DFT results

Q: What does r²SCAN give for orthorhombic FeNi3B2 [#42] (remark: not the ground state)?
A: The average volume per atom is 8.7 Å^3/atom.

Q: What does GGA-PBEsol give for orthorhombic K2PtSe2 [#36]?
A: The polycrystalline transverse sound velocity is 1.549 km/s and the Debye temperature derived from elastic moduli is 171.7 K.